At the r2SCAN level, Ca₂NbPt₃Ge₄ (P-4m2, tetragonal) shows a Re(ε) at 633 nm of 1.6 and an ε″(633 nm) of 20. At the r2SCAN level, Ti4WCo5 (P4/mmm) shows a Re(ε) at 633 nm of 13 and an ε″(633 nm) of 21. According to r2SCAN, HfV₂B₄ (Immm, orthorhombic) has a Re(ε) at 633 nm of 0.64 and an ε″(633 nm) of 21. According to r2SCAN, ScAg₂Zn₂ (Cm, monoclinic) has a Re(ε) at 633 nm of -5.2 and an ε″(633 nm) of 20.